formula, symmetry, case, theory, remark, result
WSi2, I4/mmm, interstitial Au, RPBE on r²SCAN geometries, not checked against measurements; may not be converged with the cell's size, solution energy (against bulk Au) 6.16 eV
a-InGaZnO4 (cooling rate 270 K/ps), -, "O atom (bonded to 2 In and 2 Ga at 1.90 to 2.30 Å), quenched, defect-free, sample ID 1", r²SCAN with semicore states, such values missed their lab check; a learned potential made the glass, quadrupole coupling C_Q of ¹⁷O 1.12 MHz